Compound	Symmetry	System	Theory	Remark	Result
hydroxylated monoclinic HfO2(-111), with 2.3 terminal OH and 2.3 bridging OH per nm²	-	reaction (O)2Hf(NEtMe)2* + H2O → (O)2Hf(NEtMe)(OH)* + HNEtMe (co-reactant's ligand exchange; following O-H* + Hf(NEtMe)4 → O-Hf(NEtMe)3* + HNEtMe and then O-H* + O-Hf(NEtMe)3* → (O)2Hf(NEtMe)2* + HNEtMe; the grafted Hf is bonded to three O of the surface), 1.31 nm² cell	transition-state theory on ωB97M-V//r²SCAN+rVV10	r2SCAN+rVV10 missed its lab check on barriers; the products lie above the transition state	log10 of the surface reaction rate constant in s⁻¹, starting from the adsorbed state, at 100 °C 1.8; log10 of the surface reaction rate constant in s⁻¹, starting from the adsorbed state, at 200 °C 4.2; log10 of the surface reaction rate constant in s⁻¹, starting from the adsorbed state, at 300 °C 5.7; log10 of the surface reaction rate constant in s⁻¹, starting from the adsorbed state, at 400 °C 6.8
clean Ru(0001)	-	reaction [C6H15O3Si]* + Ru(PhEt)(Et-chd) → [C6H15O3Si]Ru(PhEt)* + Et-chd (Ru(PhEt)(Et-chd) = (1-ethyl-1,4-cyclohexadiene)(ethylbenzene)ruthenium) at a full inhibitor layer of trimethoxy(propyl)silane (bound by Si(nPr)(OMe)3 → SiC6H15O3* + ½ H2; 1.9 per nm²), 1.57 nm² supercell	optB88-vdW//r²SCAN+rVV10	not checked against measurements; a spectator ligand has slipped on or left its metal	reaction energy from the separated reactants to the separated products 1.94 eV
MeCHO adsorbed on Co(0001), with a full layer of H in fcc hollows	-	coverage 1.19 per nm², reacted: C2H5O (with H from the surface, on Co)	vdW-DF2	not checked against measurements; other products may be lower	ΔE_ads, reactive, from the gas phase (exothermic < 0) -0.69 eV
tetragonal (P42/nmc) Hf0.5Zr0.5O2 with uncompensated vacancies on 1.56% of the O sites	-	clamped to the polar phase's (001) plane at -2% biaxial strain, in its own lowest orientation, one quasi-random Hf16Zr16O63 cell	r²SCAN+rVV10	not checked against measurements	short lattice constant of the pseudocubic cell 4.939 Å; middle pseudocubic lattice parameter 5.144 Å; largest pseudocubic lattice parameter 5.201 Å
amorphous In-Ga-O with In:Ga = 1:1	-	In atom (with a share of the trapped electrons; neighbours O at 2.09, 2.13, 2.19 and 2.26 Å; nearest metal Ga at 3.01 Å; 1.82 Å from the defect) at an O vacancy (charge 0; the missing O was bonded to 3 In and 1 Ga; nearest metals Ga at 1.8 Å, In at 1.8 Å, In at 2.2 Å, In at 2.5 Å and Ga at 3.3 Å)	HSE06 ΔSCF on r²SCAN geometries	not checked against measurements; a learned potential made the glass	In 3d XPS binding energy shift vs. the mean over In atoms in the defect-free film -0.38 eV
Ge in place of one Si atom 0.4 Å below the Si-terminated ZrSi2(021) surface	-	axes c < a < b	r²SCAN+rVV10 on rescaled rev-vdW-DF2 geometries	the same calculation in rev-vdW-DF2 missed its lab check on pure metals	substitution energy of Ge for Si relative to bulk Ge and bulk Si -0.32 eV; seg. energy (ref. like site at depth 5.3 Å, negative favors this site) -0.36 eV
the gas-phase reaction Ir(EtCp)(chd) → Ir(CH3)(chd) + cyclo[C(CH2)CHCHCHCH]	-	chd: 1,3-cyclohexadiene	transition-state theory on ωB97M-V//PBE0-D3(BJ) with Lindemann falloff	this method missed its lab check on main-group rates; the saddle lies below the separated products; unsure, as CCSD(T) disagrees	lg(k/s⁻¹) at 300 °C in 100 Pa of N2 -18.3
cubic indium sesquioxide	-	substitutional N on the O site, charge +3, spin 1, about C1 symmetry, nucleus: In with 5 O at 2.06 to 2.37 Å and 1 N at 2.32 Å, 2.32 Å from the atom with the most spin	HSE06	the isotropic part lacks core polarization	¹¹⁵In hyperfine A-tensor eigenvalue with the smallest absolute value -24.6 MHz; A(¹¹⁵In) principal value (second largest in magnitude) -40.4 MHz; principal ¹¹⁵In hyperfine coupling constant of largest magnitude -41.9 MHz
near-interfacial oxygen vacancy in the Al2O3/GaN(0001) system	-	4.7 Å into the amorphous Al2O3 from interface 2, the N face, (000-1), of GaN against Al2O3, total charge +1, reaction: H in the O vacancy → the vacancy + H on a nearby anion	r²SCAN	one path at one site in one model; only H's modes are counted; not checked against measurements	change in forward barrier height due to zero-point energy, for hydrogen -0.023 eV; ΔZPE of the forward barrier for D -0.016 eV; zero-point contribution to the barrier of the back reaction with hydrogen -0.148 eV; ΔE_ZPE,rev (D) -0.105 eV; zero-point energy of the products minus that of the reactants, with hydrogen 0.125 eV; ZPE(final state) − ZPE(initial state), D isotope 0.089 eV
SrHg	Pm-3m, No. 221	r2SCAN-relaxed structure	r²SCAN+SOC + Boltzmann transport with a constant mean free path	not checked against measurements	transverse ordinary magnetoresistance Δρ/ρ_0 (three-axis mean, B × mean free path = 100 T·nm) 0.86 %; transverse ordinary magnetoresistance Δρ/ρ_0 (three-axis mean, B × mean free path = 1000 T·nm) 29 %; longitudinal orbital magnetoresistance Δρ/ρ at Bℓ = 100 T nm, averaged over three axes 0.18 %; longitudinal orbital magnetoresistance Δρ/ρ at Bℓ = 1000 T nm, averaged over three axes 4.2 %
gas-phase dissociative electron attachment e⁻ + AsMe2(NCO) → AsMe(NCO) + CH3⁻	-	-	r²SCAN-D4//ωB97X-D3(BJ)	not checked against measurements	minimum energy thermochemically required for the reaction at 0 K 2.60 eV
thermal ALD of Mo on Mo(110) from Mo(CH2CHCHCH2)3, then CH3CH(CH3)OH	-	doses: 10 Pa for 2 s then 100 Pa for 10 s, with 5 s purges	a mean-field microkinetic model on rev-vdW-DF2 (worse than guessing on published processes)	this model missed its lab check; the precursor already loosens a ligand as it lands; the model has no sink for the precursor's carbon, so any that stays limits growth; no growth of Mo, with solid MoC favoured; that may be false, as this functional puts deposition too far uphill; not yet steady	net areal density of Mo atoms added per cycle at 100 °C 0.00 atoms/nm²
SiH2N(C(CH3)(NCH(CH3)2))(CH(CH3)2)* → SiHN(C(CH3)(NCH(CH3)2))(CH(CH3)2)* + H* on the Ni/Si-terminated NiSi(111) surface	-	-	r²SCAN+rVV10//rev-vdW-DF2	not checked against measurements; the surface itself rearranges	reaction energy E_rxn, non-interacting separate adsorbates -0.83 eV
amorphous phase of In-Ga-Zn-O with 1:1:2 cation stoichiometry	-	O atom (bonded to 4 In; 2.95 Å from the defect) at an O vacancy holding one H (charge -1; as H on metal; the missing O was bonded to 2 In and 2 Zn; nearest metals In at 1.7 Å, Zn at 1.9 Å, Zn at 2.0 Å, Zn at 2.6 Å and Zn at 3.3 Å)	HSE06 on r²SCAN geometries	such values missed their lab check; a learned potential made the glass; it may ionize in a larger cell; metals trap two of the electrons, and in HSE06 such forms are almost never as stable as charge +1; includes a lasting rearrangement of the glass; the sign means little, as η is near 1	¹⁷O QCC (C_Q) -1.72 MHz
the gas-phase dissociation FeF2(CO)4 → FeF2(CO)3 + CO	-	-	ωB97M-V//ωB97X-D3(BJ)	not checked against measurements; a ground state's spin is unsure	energy required to break the bond at T = 0 K -0.16 eV
two-atom system of uncharged Al and Cr in free space	-	lowest electronic state found, relative to the separated-atom limit	scalar-relativistic CCSD(T)	not checked against measurements	interaction energy at a separation of 2.4 Å -1.083 eV